Crystal; Case; Method; Calculated band gap E_g [eV]; experimental value
zinc blende ZnO; -3% biaxial strain in the (111) plane; GW (G₀W₀@PBE); 1.81; unstrained ZnO (zinc blende, F-43m): band gap = 3.27 eV